DFT results

According to HSE06 on r2SCAN geometries, an O atom (neighbours Zn at 1.96 Å (which has 4 O), Zn at 1.98 Å (4 O), In at 2.19 Å (6 O), In at 2.22 Å (4 O); 2.51 Å from the defect) at an O vacancy (charge 0; the missing O was bonded to 2 In and 1 Zn; nearest metals In at 1.6 Å, In at 1.7 Å, Zn at 2.2 Å, Ga at 3.2 Å and Zn at 3.3 Å) in a-InGaZnO4 at a low density of 5.24 g/cm³ (remark: such values missed their lab check; a learned potential made the glass) has a NQCC C_Q for ¹⁷O of -2.09 MHz and a ηQ of 0.69.